First-principles data

| Compound | System | Theory | Remark | Result |
|---|---|---|---|---|
| oxygen vacancy occupied by two hydrogen atoms in low-density amorphous InGaZnO4 (4.75 g/cm³) | site-averaged | HISS | a learned potential made the glass; not checked against measurements; a larger cell would probably lower r2SCAN's barrier at some sites | lowest single-step E_a (2 M–H → H2, q = 0) 1.54 eV; minimum elementary-step reaction barrier from two metal-coordinated H to one metal-coordinated H plus a hydroxyl (defect charge 0) 1.64 eV |
| H at an O vacancy site in amorphous In Zn oxide with In and Zn in the atomic ratio 1:1 | site-averaged | HISS | a learned potential made the glass; not checked against measurements; only 9 of 21 sites gave a value; in r2SCAN it would probably ionise first at some sites | lowest barrier for a single H hop between metal atoms, charge state +1 1.47 eV |